Calculated properties

Calculations on F trapped at a vacancy of Si in Mo3Si in Pm-3n (F next to 5 Mo) with PBEsol on rescaled r²SCAN geometries (remark: not checked against measurements) yield a binding energy of interstitial F to the vacancy (positive if they attract, without zero-point energy) of 3.21 eV and a binding energy of interstitial F to the vacancy (positive if they attract, with zero-point energy from r2SCAN) of 3.23 eV.
With r2SCAN, we obtain for F trapped at a vacancy of Sc in Al3Sc in Pm-3m (F next to 3 Al) (remark: not checked against measurements) a binding energy of interstitial F to the vacancy (positive if they attract, without zero-point energy) of 0.93 eV and a binding energy of interstitial F to the vacancy (positive if they attract, with zero-point energy) of 0.93 eV.
With r²SCAN+rVV10 on rescaled r²SCAN geometries, we obtain for one F atom captured by the Zr monovacancy in cubic zirconium nitride (ZrN) in Fm$\bar{3}$m, no. 225 (F adjacent to 3 Zr and 4 N) (remark: not checked against measurements) a binding energy of interstitial F to the vacancy (positive if they attract, without zero-point energy) of 1.44 eV and a binding energy of interstitial F to the vacancy (positive if they attract, with zero-point energy from r2SCAN) of 1.46 eV.
With r²SCAN+rVV10 on rescaled r²SCAN geometries, we obtain for F bound to a monovacancy in cubic platinum (Pt) in Fm$\bar{3}$m, no. 225 (F at a site neighboring 12 Pt) (remark: not checked against measurements; run without spin, though r2SCAN would give the crystal moments) a binding energy of interstitial F to the vacancy (positive if they attract, without zero-point energy) of 2.83 eV and a binding energy of interstitial F to the vacancy (positive if they attract, with zero-point energy from r2SCAN) of 2.87 eV.
With PBEsol on rescaled r²SCAN geometries, we obtain for one F atom captured by the Au monovacancy in cubic purple plague (AuAl$_{2}$) in Fm$\bar{3}$m, no. 225 (F at a site neighboring 2 Al) (remark: not checked against measurements) a binding energy of interstitial F to the vacancy (positive if they attract, without zero-point energy) of 1.78 eV and a binding energy of interstitial F to the vacancy (positive if they attract, with zero-point energy from r2SCAN) of 1.79 eV.
Calculations on F trapped at a vacancy of Al in NbAl3 in I4/mmm (the lowest of the inequivalent Al sites, F next to 1 Al and 2 Nb) with r2SCAN (remark: not checked against measurements) yield a binding energy of interstitial F to the vacancy (positive if they attract, without zero-point energy) of 1.52 eV and a binding energy of interstitial F to the vacancy (positive if they attract, with zero-point energy) of 1.54 eV.
Calculations on F bound to a monovacancy in cubic silver (Ag) in Fm$\bar{3}$m, no. 225 (F at a site neighboring 12 Ag) with PBEsol on rescaled r²SCAN geometries (remark: not checked against measurements) yield a binding energy of interstitial F to the vacancy (positive if they attract, without zero-point energy) of 1.60 eV.
Calculations on one F atom captured by the Ta monovacancy in hexagonal tantalum nitride (TaN) in P$\bar{6}$m2, no. 187 (F adjacent to 2 Ta and 4 N) with RPBE on rescaled r²SCAN geometries (remark: not checked against measurements) yield a binding energy of interstitial F to the vacancy (positive if they attract, without zero-point energy) of 3.41 eV and a binding energy of interstitial F to the vacancy (positive if they attract, with zero-point energy from r2SCAN) of 3.43 eV.